Computed values

[PET-OMat-S (machine-learned potential)] I4 Na2 Sn1 (Cmmm): formation energy per atom = -1.1 eV atom⁻¹